Calculated properties

Formula & Symmetry & Functional & Remark & Mixing energy relative to HfTe$_{3}$ and HfSe$_{3}$ in the P$\bar{1}$ structure [meV atom⁻¹] \\
\hline
Hf2Te3Se3 & Pm & optB86b-vdW & doubtful: it includes the strain energy of another functional's geometry & 5.756 \\